DFT results

Compound	Space group	Case	Method	Work function [eV]	expt.
Bi3In3Se8	No. 166	(0001) facet	r2SCAN+rVV10	4.92	-
Ta3W2	No. 139	(105) facet	r²SCAN	4.87	-
Nb10Ge7	P-31m	(11-22) surface	r²SCAN	4.25	-
cubic Laves phase TmIr2	-	(211) facet	r²SCAN	4.15	-
HfTa7Nb8C16	P-1	(312) surface	r²SCAN	3.56	-
La3Ni4Si4	No. 71	(017) facet, no spin	PBEsol	3.37	-
Zr2GeAsTe2	No. 115	(001) facet	r2SCAN+rVV10	4.60	-
Y2Ni2In	Cmmm	(061) surface, no spin	PBEsol	3.49	-
MgZr8	No. 63	(001) facet	PBEsol	4.19	-
L21 Ir2MnGa	-	(211) facet	r²SCAN	4.58	-
HfTiAl	No. 194	(11-20) facet	r²SCAN	4.41	-
Hf2Ti3Si4	P41212	(210) surface	r²SCAN	4.05	-
LaPd2Sb2	No. 129	(102) facet	r2SCAN+rVV10	4.03	-
Nb4W5	No. 139	(310) facet	r²SCAN	3.86	-
Th2BiP	No. 166	(10-14) facet	r²SCAN	3.16	-
Y2SiTe	No. 141	(001) facet	r²SCAN	3.92	-
BaAg6Sn2	P4/mmm	(113) surface	r2SCAN+rVV10	3.88	-
Ti9C2N4	No. 165	(01-14) facet	PBEsol	3.04	-
BaPdBi	No. 187	(0001) facet	r²SCAN	1.66	-
Y2MgNi2	No. 127	(201) facet, no spin	r²SCAN	3.34	-
EuGe2-type SrGe2	-	(10-11) facet	r2SCAN+rVV10	3.45	-
Y2Ru2O7	No. 227	(110) facet	r²SCAN	4.28	-
Ba3LaO4	No. 166	(01-15) facet	r²SCAN	2.60	-
HoSc2Fe9	No. 166	(10-14) facet	r²SCAN	3.51	-
Ba3Ag4Cd4	No. 71	(110) facet	r²SCAN	2.56	-
α-ThC2	No. 15	(111) facet	r2SCAN+rVV10	3.07	ThC2 (C2/c): work function = 3.5 eV (thermionic emission)
ZrNbSb	Pnma	(210) surface	r²SCAN	4.05	-
NdPt2Zn9	No. 141	(210) facet	r²SCAN	4.13	-
lambda-WFe2	-	(21-30) facet	r²SCAN	4.28	-
A15 Nb3Te	-	(211) facet	LDA	4.03	-
Sc4Co3Ru	No. 123	(104) facet	r²SCAN	3.82	-
YCoGe	P4/nmm	(001) surface, no spin	r²SCAN	2.85	-